Simulation summary

Calculations on NbVS4 (Cmmm, No. 65) with DFT (PBE) yield a net magnetic moment of 0.2 μB per atom.
With PBE+U, we obtain for AlCuSb4O12 (P2/m, No. 10) a net magnetic moment of 0.0 μB per atom.
As measured, BiFeO3 (perovskite) has a saturation moment per atom of 0.01 μB (in a saturating field, 5 K, weak ferromagnetism of canted antiferromagnet, epitaxial film, SQUID magnetometry). Calculations on BiFeO3 (R3c) (-1.5% biaxial strain in the (0001) plane, other dimensions held) with HSEsol (remark: not the ground state) yield a net magnetic moment of 1.0 μB per atom.
With DFT (PBEsol), we obtain for FeHfLaKO6 (F-43m, No. 216) a net magnetic moment of 0.2 μB per atom.
With mBJ, we obtain for SnTiCu2O6 (R3, No. 146) a net magnetic moment of 0.2 μB per atom.
Calculations on CrCuK4S4 (I222, No. 23) ((001) plane strained biaxially by -1%) with PW91 yield a net magnetic moment of 0.3 μB per atom.
Calculations on TiRuSrBaO6 (I-4m2, No. 119) with DFT (LDA) yield a net magnetic moment of 0.2 μB per atom.
Calculations on Co7Mo3Nb2Al (R3m, No. 160) with PW91 yield a net magnetic moment of 0.1 μB per atom.
Calculations on Ni2CoMo (F-43m, No. 216) with DFT (PBE) yield a net magnetic moment of 0.2 μB per atom.
Calculations on MnTe (Cmc21) (+1.5% uniaxial strain along [010], other dimensions held) with HSEsol yield a net magnetic moment of 0.0 μB per atom.
Calculations on VWO4 (Pmn21, No. 31) ((010) plane strained biaxially by +1.5%) with rSCAN yield a net magnetic moment of 0.3 μB per atom.
With SCAN, we obtain for FeO (Fm-3m) (started as R-3m) a net magnetic moment of 2.0 μB per atom.